| crystal | space group | method | reflectivity at 589 nm [%] | refractive index n (λ = 589 nm) | extinction coefficient κ (λ = 589 nm) | refractive index n (λ = 193 nm) | extinction coefficient κ (λ = 193 nm) |
|---|---|---|---|---|---|---|---|
| TiSn₃SSe₇ | Pm | r2SCAN+D3(BJ) | 30.81 | 3.225 | 0.891 | 2.000 | 2.302 |
| MnZn12 | Im-3 | GGA-PBEsol | 77.04 | 2.836 | 5.891 | 0.389 | 1.752 |